Computed values

| formula | space group | case | functional | result |
|---|---|---|---|---|
| CsCl-type PdIn | - | +3% biaxial strain parallel to (001) | DFT (PBE) | D_calc 9.998 g/cm^3; average nearest-neighbour interatomic distance 2.882 Å; minimum first-shell coordination distance d_min of In 2.882 Å; longest In–X distance (X = first-shell neighbor) 2.882 Å; εzz (z normal to the (001) plane) -4.107 % |
| GaSbN₂ | P3m1 | - | DFT (PBEsol) | D_calc 5.771 g/cm^3; average nearest-neighbour interatomic distance 2.022 Å; lattice parameter a 3.237 Å; unit-cell parameter c 6.960 Å; mean bond length between the Sb site and its 4 nearest neighbours 2.426 Å |